r2SCAN meta-GGA run on SiO2 on Si(001) (model 3), Si dangling bond (backed by three Si, a centre of the Pb family) with B in place of the Si near the interface, 0.9 Å into the Si from interface 1 (remark: one site in one model; one charge is only metastable; the same calculation in HSE06 missed its lab check) finished: Et − Ev (0/-1), Si = 0.79 eV
HSE06 hybrid DFT run on interstitial-type H defect near the boundary of non-crystalline Al2O3 on non-crystalline In3GaZn2O8, within amorphous Al2O3, 3.2 Å off interface 1, attached to 1 O in charge state q = +1, to 3 Al in charge state q = -1 (remark: one site in one model; one charge is only metastable; this method missed its lab check) finished: thermodynamic transition level ε(+1/0) relative to the valence band maximum of amorphous In3GaZn2O8 = 5.39 eV, thermodynamic transition level (+1/0), energy below the conduction band minimum of amorphous In3GaZn2O8 = -3.13 eV, thermodynamic transition level ε(+1/0) relative to the valence band maximum of amorphous Al2O3 = 5.38 eV, thermodynamic transition level (+1/0), energy below the conduction band minimum of amorphous Al2O3 = 0.06 eV, thermodynamic transition level ε(+1/-1) relative to the valence band maximum of amorphous In3GaZn2O8 = 3.81 eV, thermodynamic transition level (+1/-1), energy below the conduction band minimum of amorphous In3GaZn2O8 = -1.54 eV